In3Nb2HfTi6 in Cmmm by PET-OMat-S (machine-learned potential) => lowest optical phonon at the zone centre (negative if imaginary) 48.82 cm⁻¹
WNbSiC3 in P3m1 by rev-vdW-DF2 => lowest optical phonon at the zone centre (negative if imaginary) 82.26 cm⁻¹
Cd4SSe2Te in P2/m by r2SCAN => lowest optical phonon at the zone centre (negative if imaginary) -56.57 cm⁻¹
InPt2Mg3 in P4/mmm by r2SCAN => lowest optical phonon at the zone centre (negative if imaginary) 49.43 cm⁻¹